trigonal SnPb<sub>2</sub>Si<sub>3</sub>Ge<sub>6</sub> (P31m, trigonal), (10-10)-oriented surface, 18.7 Å film / HSE06 / work function: 4.13 eV
monoclinic NiCuAl (Cm, monoclinic), (010)-oriented surface, 4.1 Å film / PBE / work function: 4.35 eV
orthorhombic FeCoB<sub>2</sub> (Pmc2<sub>1</sub>, orthorhombic), (010)-oriented surface, 3.9 Å film / PBEsol / work function: 4.77 eV
monoclinic BaNi<sub>2</sub>As<sub>2</sub> (C2/m, monoclinic), (001)-oriented surface, 4.0 Å film / PBE / work function: 4.30 eV
orthorhombic Ag<sub>2</sub>Cd (Immm, orthorhombic), (001)-oriented surface, 9.0 Å film / PBE / work function: 4.18 eV
tetragonal AgCuIn<sub>4</sub> (I422, tetragonal), (100)-oriented surface, 13.7 Å film / r2SCAN / work function: 4.07 eV
Th2S3-type titanium(III) oxide, (001)-oriented surface, 8.1 Å film / PBEsol / work function: 3.47 eV; vs experimental value: Ti2O3 (R-3c): work function 3.9 eV (single crystal, (10-12) face, UHV cleaved)
CdI2-type ferrous chloride, 2D sheet, 2 layers / rev-vdW-DF2 / work function: 5.69 eV
TaSi3C4 (P3m1), (11-20) surface, 7.8 Å film / PBE / work function: 4.22 eV
indium monotelluride-II, (001)-oriented surface, 18.9 Å film / PW91 / work function: 4.39 eV
Zr<sub>3</sub>Al, (0001)-oriented slab, about 10 Å thick, with Na for the outermost Zr / optB88-vdW / work function: 3.39 eV
SnBi (I-4m2), (100) surface, 18.6 Å film / LDA / work function: 4.34 eV
MoGeSi (Pmn21), (100) surface, 5.1 Å film / LDA / work function: 4.64 eV
cubic MoCoSi (F-43m, cubic), (110)-oriented surface, 5.9 Å film / PBEsol / work function: 4.79 eV
carbon, fluorine substitutional (F<sub>C</sub>) in a sheet, 1 in 32 / PBE (remark: doubtful: the k-mesh, or the interpolation on it, may be too coarse) / work function: 4.75 eV
orthorhombic palladium monosilicide, (100)-oriented surface, 11.2 Å film / PW91 / work function: 4.89 eV